Calculated properties

## YMg2 in P63/mmc, no. 194
MACE-MPA-0 (machine-learned potential) results
lowest zone-center optical phonon frequency (negative if imaginary): 72.27 cm-1

## SnPbSeTe in Pmn21
rev-vdW-DF2 results
theoretical E_g: 0.56 eV

## WC in P63mc, on the lattice of WN
DFT-LDA results
DOS within ~0.2 eV of E_F: 0.272 states/eV per atom
⟨v_F⟩: 3.797 10⁵ m/s

## La2Pd4Ga3Al3 in P6/mmm, no. 191, under biaxial strain of +2% in the (10-10) plane
PET-OMat-S (machine-learned potential) results
average volume per atom: 19.2 Å³ per atom

## MnVP2 in P-3m1, no. 164
PET-OMat-S (machine-learned potential) results
lowest zone-center optical phonon frequency (negative if imaginary): 224.6 cm-1

## WNbS2Se2 in P3m1, no. 156, under biaxial strain of +1.5% in the (0001) plane
PBE+D3(BJ) results
average volume per atom: 19.7 Å³ per atom

## ordered WSe1.75S0.25 in Cm, no. 8
GFN1-xTB (tight binding) results
harmonic mean of the directional hole effective masses: 0.791 m_e

## Cd4Hg3SeTe6 in R3m
Stillinger-Weber (force field) results
C44: 16.51 GPa

## AgZn in P4/mmm, no. 123
PET-MAD-S 1.6 (machine-learned potential) results
remark: without LO-TO splitting
ω_max(Γ): 153 cm-1

## SnSi7 in Pm, -1% biaxial strain in the (001) plane
GFN1-xTB (tight binding) results
average volume per atom: 22.7 Å³ per atom

## ScLuF6 in P2/m, no. 10
DFT (PBE) results
remark: doubtful
harmonic mean of the directional hole effective masses: 2.214 m_e

## RuFeBr6, 2D sheet
DFT (PBEsol) results
remark: doubtful
DOS within ~0.2 eV of E_F: 1.223 states/eV per atom
near-E_F spin polarization: 22.17 %
largest local magnetic moment (spin contribution): 3.563 μB